{"compound": "intermediate structure along the reaction coordinate for gas-phase BCl3 addition to MoOF4 yielding Mo(BCl2O)ClF4", "system": "singlet, both breaking and forming bonds present", "method": "ωB97M-V//ωB97X-D3(BJ)", "remark": "not checked against measurements", "H(298 K) − ΣH(free reactants, 298 K) [kJ/mol]": 46.2}
{"compound": "entrance complex for the AlCl2 + CH3Cl abstraction channel of the gas-phase AlCl3 + CH3 reaction", "system": "in the doublet electronic state", "method": "ωB97M-V//ωB97X-D3(BJ)", "remark": "not checked against measurements", "H(298 K) − ΣH(free reactants, 298 K) [kJ/mol]": -40.9}
{"compound": "reactant complex of the gas-phase insertion MoH2Cp2 + SiH2 → MoH(SiH3)Cp2", "system": "total electron spin 0", "method": "ωB97M-V//ωB97X-D3(BJ)", "remark": "not checked against measurements", "H(298 K) − ΣH(free reactants, 298 K) [kJ/mol]": -96.9}
{"compound": "the reactant complex of the gas-phase ligand exchange SiHCl3 + AlI3 → SiCl3I + AlHI2", "system": "singlet", "method": "PBE0-D3(BJ)//ωB97X-D3(BJ)", "remark": "not checked against measurements", "H(298 K) − ΣH(free reactants, 298 K) [kJ/mol]": -31.8}
{"compound": "reactant complex of the gas-phase ligand exchange Pt(MeCp)(CH3)3 + AlH3 → PtH(MeCp)(CH3)2 + AlH2(CH3)", "system": "total electron spin 0", "method": "PBE0-D3(BJ)//ωB97X-D3(BJ)", "remark": "not checked against measurements", "H(298 K) − ΣH(free reactants, 298 K) [kJ/mol]": -83.8}
{"compound": "an intermediate of the gas-phase ligand exchange MoF6 + AlH(CH3)2 → MoHF5 + Al(CH3)2F", "system": "singlet, with both the old and the new bonds", "method": "r2SCAN-D4//ωB97X-D3(BJ)", "remark": "not checked against measurements", "H(298 K) − ΣH(free reactants, 298 K) [kJ/mol]": -118.2}
{"compound": "the product complex of the gas-phase reaction Hf(CH3O)3Cp + SiH3OH → Hf(OSiH3)(CH3O)2Cp + CH3OH", "system": "singlet; second reactant: a molecular model of a lone silanol, in its smallest model; surface modeled: silica", "method": "PW6B95-D3(BJ)//ωB97X-D3(BJ)", "remark": "not checked against measurements", "H(298 K) − ΣH(free reactants, 298 K) [kJ/mol]": -58.6}
{"compound": "post-reaction complex for the gas-phase silyl transfer RhCl3 + Si2H6 → Rh(SiH3)Cl2 + SiH3Cl", "system": "total electron spin 0", "method": "ωB97M-V//ωB97X-D3(BJ)", "remark": "not checked against measurements; a ground state's spin is unsure", "H(298 K) − ΣH(free reactants, 298 K) [kJ/mol]": -298.9}
{"compound": "reactant-side complex in the gas-phase protolytic ligand exchange Al(CH3)3 + CH3CH(CH3)OH → Al(CH3CH(CH3)O)(CH3)2 + CH4", "system": "total electron spin 0", "method": "PW6B95-D3(BJ)//ωB97X-D3(BJ)", "remark": "not checked against measurements", "H(298 K) − ΣH(free reactants, 298 K) [kJ/mol]": -83.6}
{"compound": "the reactant complex of the gas-phase reaction C6H5NH2 + Si(OCH3)(OSiH3)3 → Si(OH)(OSiH3)3 + C6H5NHCH3", "system": "singlet; second reactant: a molecular model of a methoxy group; surface modeled: silica", "method": "r2SCAN-D4//ωB97X-D3(BJ)", "remark": "not checked against measurements", "H(298 K) − ΣH(free reactants, 298 K) [kJ/mol]": -28.6}
{"compound": "the reactant complex of the gas-phase abstraction Ni(acac)2 + OH → Ni(CH3C(O)CHC(CH2)O)(acac) + H2O", "system": "quartet; acac: acetylacetonate", "method": "ωB97M-V//ωB97X-D3(BJ)", "remark": "not checked against measurements; a ground state's spin is unsure", "H(298 K) − ΣH(free reactants, 298 K) [kJ/mol]": -78.3}
{"compound": "reactant complex of the gas-phase reaction Hf(CH3O)(MeCp)2(CH3) + SiH3NHSiH3 → Hf(N(SiH3)2)(CH3O)(MeCp)2 + CH4", "system": "singlet; second reactant: a molecular model of an imide bridge; surface modeled: silicon nitride", "method": "ωB97M-V//ωB97X-D3(BJ)", "remark": "not checked against measurements", "H(298 K) − ΣH(free reactants, 298 K) [kJ/mol]": -31.8}
{"compound": "initial adduct of HfCl4 with Si(OH)2(OSiH3)2 in their gas-phase reaction to form Hf(OSi(OH)(OSiH3)2)Cl3 and HCl", "system": "singlet; second reactant: a molecular model of a geminal silanol; surface modeled: silica", "method": "ωB97M-V//ωB97X-D3(BJ)", "remark": "not checked against measurements", "H(298 K) − ΣH(free reactants, 298 K) [kJ/mol]": -90.8}
{"compound": "post-reaction complex for the gas-phase ligand metathesis In(CH3)3 + SiH2Cl2 → In(CH3)2Cl + SiH2ClCH3", "system": "total electron spin 0", "method": "r2SCAN-D4//ωB97X-D3(BJ)", "remark": "not checked against measurements", "H(298 K) − ΣH(free reactants, 298 K) [kJ/mol]": -114.3}
{"compound": "reactant complex of the gas-phase abstraction Cu(iPr-amd) + OH → Cu(CH3CH(CH3)NC(CH3)NC(CH3)CH3) + H2O", "system": "doublet; iPr-amd: N,N'-diisopropylacetamidinate", "method": "r2SCAN-D4//ωB97X-D3(BJ)", "remark": "not checked against measurements", "H(298 K) − ΣH(free reactants, 298 K) [kJ/mol]": -324.8}
{"compound": "reactant complex of the gas-phase reaction C6H5NH2 + Si(OH)3(Si(OH)3) → SiH(OH)3 + Si(OH)3(NHC6H5)", "system": "singlet; second reactant: a molecular model of an oxygen vacancy, which is an Si-Si bond; surface modeled: silica", "method": "ωB97M-V//ωB97X-D3(BJ)", "remark": "not checked against measurements", "H(298 K) − ΣH(free reactants, 298 K) [kJ/mol]": -45.0}
{"compound": "the reactant complex of the gas-phase oxidative addition Ru(CO)4 + SiH2Cl2 → RuH(SiHCl2)(CO)4", "system": "singlet", "method": "PW6B95-D3(BJ)//ωB97X-D3(BJ)", "remark": "not checked against measurements", "H(298 K) − ΣH(free reactants, 298 K) [kJ/mol]": -24.7}
{"compound": "reactant complex of the gas-phase ligand exchange WOCl4 + Al(N(CH3)2)3 → WO(N(CH3)2)Cl3 + Al(N(CH3)2)2Cl", "system": "total electron spin 0", "method": "ωB97M-V//ωB97X-D3(BJ)", "remark": "not checked against measurements", "H(298 K) − ΣH(free reactants, 298 K) [kJ/mol]": -109.7}
{"compound": "intermediate in the gas-phase ligand metathesis BCl3 + AlH3 → BHCl2 + AlH2Cl", "system": "singlet, both breaking and forming bonds present", "method": "PBE0-D3(BJ)//ωB97X-D3(BJ)", "remark": "not checked against measurements", "H(298 K) − ΣH(free reactants, 298 K) [kJ/mol]": -107.9}
{"compound": "an intermediate of the gas-phase ligand exchange Rh(CH2CHCH2)(CO)2 + AlCl3 → RhCl(CO)2 + Al(CH2CHCH2)Cl2", "system": "singlet, with both the old and the new bonds", "method": "ωB97M-V//ωB97X-D3(BJ)", "remark": "not checked against measurements", "H(298 K) − ΣH(free reactants, 298 K) [kJ/mol]": -67.0}
{"compound": "initial complex of IrF6 with TiCl4 on the gas-phase ligand-exchange pathway to IrClF5 + TiCl3F", "system": "on the quartet potential energy surface", "method": "r2SCAN-D4//ωB97X-D3(BJ)", "remark": "not checked against measurements; strong spin-orbit coupling is left out", "H(298 K) − ΣH(free reactants, 298 K) [kJ/mol]": 20.7}
{"compound": "the reactant complex of the gas-phase reaction MoCl5 + Si(OOH)(OSiH3)3 → Mo(OOSi(OSiH3)3)Cl4 + HCl", "system": "doublet; second reactant: a molecular model of a hydroperoxide; surface modeled: silica", "method": "r2SCAN-D4//ωB97X-D3(BJ)", "remark": "not checked against measurements", "H(298 K) − ΣH(free reactants, 298 K) [kJ/mol]": -70.6}
{"compound": "reactant complex of the gas-phase abstraction Ni(tmeda)Cl2 + H → Ni(CH3N(CH3)CH2CHN(CH3)CH3)Cl2 + H2", "system": "doublet; tmeda: tetramethylethylenediamine", "method": "r2SCAN-D4//ωB97X-D3(BJ)", "remark": "not checked against measurements", "H(298 K) − ΣH(free reactants, 298 K) [kJ/mol]": -138.4}
{"compound": "reactant complex of the gas-phase protolysis Cu(acac)2 + N2H4 → Cu(NH2NH)(acac) + Hacac", "system": "doublet; Hacac: acetylacetone (enol), acac: acetylacetonate", "method": "ωB97M-V//ωB97X-D3(BJ)", "remark": "not checked against measurements", "H(298 K) − ΣH(free reactants, 298 K) [kJ/mol]": -45.9}
{"compound": "reactant complex of the gas-phase reaction Hf(N(CH3)2)3Cp + Si(NH2)4 → Hf(NHSi(NH2)3)(N(CH3)2)2Cp + HN(CH3)2", "system": "singlet; second reactant: a molecular model of an amino group; surface modeled: silicon nitride", "method": "PW6B95-D3(BJ)//ωB97X-D3(BJ)", "remark": "not checked against measurements", "H(298 K) − ΣH(free reactants, 298 K) [kJ/mol]": -56.9}
{"compound": "the product complex of the gas-phase reaction SiCl3(CH2CH2CH3) + Si(OH)3(Si(OH)3) → Si(OH)3(SiCl2(CH2CH2CH3)) + SiCl(OH)3", "system": "singlet; second reactant: a molecular model of an oxygen vacancy, which is an Si-Si bond; surface modeled: silica", "method": "r2SCAN-D4//ωB97X-D3(BJ)", "remark": "not checked against measurements", "H(298 K) − ΣH(free reactants, 298 K) [kJ/mol]": -70.3}
{"compound": "the reactant complex of the gas-phase silylation AlH(CH3)2 + Si2Cl6 → AlH(SiCl3)(CH3) + SiCl3CH3", "system": "singlet", "method": "r2SCAN-D4//ωB97X-D3(BJ)", "remark": "not checked against measurements", "H(298 K) − ΣH(free reactants, 298 K) [kJ/mol]": -26.9}
{"compound": "post-reaction complex for the gas-phase ligand metathesis MoO2Br2 + Si2H6 → MoH(O)2Br + SiH3SiH2Br", "system": "total electron spin 0", "method": "PW6B95-D3(BJ)//ωB97X-D3(BJ)", "remark": "not checked against measurements", "H(298 K) − ΣH(free reactants, 298 K) [kJ/mol]": 29.2}
{"compound": "the reactant complex of the gas-phase reaction HfCp2Cl2 + Si(OH)2(OSiH3)2 → Hf(OSi(OH)(OSiH3)2)CpCl2 + CpH", "system": "singlet; second reactant: a molecular model of a geminal silanol; surface modeled: silica", "method": "PBE0-D3(BJ)//ωB97X-D3(BJ)", "remark": "not checked against measurements", "H(298 K) − ΣH(free reactants, 298 K) [kJ/mol]": -43.1}
{"compound": "reactant complex (RC) for MoF6 + Si(NH2)4 → Mo(NH2)F5 + SiF(NH2)3 in the gas phase", "system": "singlet; second reactant: a molecular model of an amino group; surface modeled: silicon nitride", "method": "ωB97M-V//ωB97X-D3(BJ)", "remark": "not checked against measurements", "H(298 K) − ΣH(free reactants, 298 K) [kJ/mol]": -60.8}
{"compound": "initial complex of YCl3 with Si2H6 on the gas-phase ligand-exchange pathway to YHCl2 + SiH3SiH2Cl", "system": "total electron spin 0", "method": "r2SCAN-D4//ωB97X-D3(BJ)", "remark": "not checked against measurements", "H(298 K) − ΣH(free reactants, 298 K) [kJ/mol]": -46.7}
{"compound": "the reactant complex of the gas-phase protolysis TaF5 + (CH3)3CNH2 → Ta((CH3)3CNH)F4 + HF", "system": "singlet", "method": "ωB97M-V//ωB97X-D3(BJ)", "remark": "not checked against measurements", "H(298 K) − ΣH(free reactants, 298 K) [kJ/mol]": -146.9}